Computed values

A C atom (bonded to 3 H and Hf) of intact adsorbed Hf(MeCp)2Me(OMe) on amorphous SiO2 with 4.1 F atoms/nm² (adsorbed at a surface density of 0.69 × 10¹⁴ per cm²) was studied in r²SCAN ΔSCF on r²SCAN+rVV10 geometries (remark: its lab check passed, but had no case like this; one small patch, and a learned potential made the glass; the surface is metastable, as it has a lower form; partly dissociated, with a bond stretched by over 18%), where its BE(C 1s) relative to E_vac of the surface prior to adsorption (single-line experimental calibration) equals 288.52 eV.